compound	system	method	remark	result
otherwise H-covered 4H-SiC(0001) with bilayer steps	reaction BH2* → BH* + H* (decomposition of an adsorbed fragment; the group's H moves to a surface C atom that is two bonds from its site) at two neighbouring atoms of a step's edge (C-BH2 and bare C), 2.62 nm² cell	rev-vdW-DF2//r2SCAN+rVV10	r2SCAN+rVV10 missed its lab check on barriers	activation barrier 0.75 eV
amorphous SiO2 with 4.1 OH per nm²	reaction Ru(PhEt)(Et-chd) → Ru(PhEt)* + Et-chd (with further changes of bonds; Ru(PhEt)(Et-chd) = (1-ethyl-1,4-cyclohexadiene)(ethylbenzene)ruthenium), 1.45 nm² cell	r2SCAN+rVV10	this method missed its lab check on barriers; a higher saddle may lie on the way; a lower path may exist; one patch of a glass that a learned potential made; other bonds change too; the adsorbed and transition states count from slightly different forms of the surface; the products lie above the transition state; the slab has a lower form	activation barrier (from the adsorbed state) 1.57 eV
amorphous Si3N4, surface groups: 4.3 NH2/nm² + 4.3 NH/nm²	reaction N-H* + SiH3(nBu) → N-SiH2(nBu)* + H2 (SiH3(nBu) = butylsilane), A = 1.16 nm² per cell	HSE06-D3(BJ)//r2SCAN+rVV10	r2SCAN+rVV10 missed its lab check on barriers; its edge-sharing tetrahedra may be unusually reactive; one patch of a glass that a learned potential made; the slab has a lower form	activation barrier (from the adsorbed state) 1.55 eV; transition-state energy (relative to the separated reactants) 0.74 eV
Si(001)-(2×1):Cl at an in-plane strain of +1.5%	reaction SiH4(g) + Cl* → H* + SiH3Cl(g) (exchange with a surface group; the two bonds swap partners) at a surface Si atom, A = 2.44 nm² per surface cell	HSE06-D3(BJ)//r2SCAN+rVV10	not checked against measurements	activation barrier (from the adsorbed state) 1.49 eV; transition-state energy (relative to the separated reactants) 1.31 eV; reverse barrier (from the adsorbed products) 1.39 eV; overall barrier (largest rise from any state to a later one, desorption included) 1.49 eV
amorphous Al2O3 surface with an F coverage of 7.2 nm⁻²	ligand transfer F* + SnCl4 → Cl* + SnFCl3, which hands Cl to a top Al atom (originally bonded to 2 O and 2 F), surface area of 1.11 nm² per cell	r2SCAN+rVV10	this method missed its lab check on barriers; a higher saddle may lie on the way; a lower path may exist; one patch of a glass that a learned potential made; the surface is metastable, as it has a lower form	activation barrier (from the adsorbed state) 0.66 eV; transition-state energy (relative to the separated reactants) -0.08 eV; reverse barrier (from the adsorbed products) 0.59 eV; overall barrier (largest rise from any state to a later one, desorption included) 1.30 eV
H-terminated Si0.5Ge0.5(100)-(2×1) with one H per dimer atom	etch step (*Ge)2(*GeH)Si(OH) + H2O(g) + H2O(g) → (*Ge)(*GeH)Si(OH)2 + *GeH + H2O(g) (H2O breaking the Si-Ge back bond, with a second H2O as the proton's relay), site: Si, initial bonds: O 1.66 Å, Ge 2.39 Å, Ge 2.39 Å, Ge 2.46 Å, bond broken: 2.39 Å, cell area: 1.22 nm²	r2SCAN+rVV10	this method missed its lab check on barriers; one random arrangement of the alloy	activation barrier (from the adsorbed state) 1.40 eV; transition-state energy (relative to the separated reactants) 0.39 eV; reverse barrier (from the adsorbed products) 1.19 eV
pristine (100) surface of TiN	reaction MoCl5 → MoCl4* + Cl* at a full inhibitor layer of butanal (bound by butanal → C4H7O* + ½ H2; 5.6 per nm²), A = 1.78 nm² per cell	optB88-vdW//r2SCAN+rVV10	not checked against measurements; from a constrained structure, not a true saddle; the adsorbed precursor is ionized, so this holds only at about one per cell; the inhibitors move aside, over an unknown barrier; the top may be a constrained point on the way into the layer	activation barrier (from the adsorbed state) 0.64 eV
OH-terminated amorphous HfO2 (6.7 OH nm⁻²)	reaction PH2(tBu) → PH(tBu)* + H* (PH2(tBu) = (tert-butyl)phosphine), A = 1.19 nm² per cell	ωB97M-V//r2SCAN+rVV10	r2SCAN+rVV10 missed its lab check on barriers; from a constrained structure, not a true saddle; one patch of a glass that a learned potential made	activation barrier (from the adsorbed state) 2.23 eV; transition-state energy (relative to the separated reactants) 1.16 eV